Calculated properties

Compound & Functional & Remark & Segregation energy relative to the most stable site in bulk Ru (negative = favourable) [eV] \\
\hline
P diffusion along the (21-31) twin boundary in hcp Ru & r²SCAN & this method missed its lab check & -2.00 \\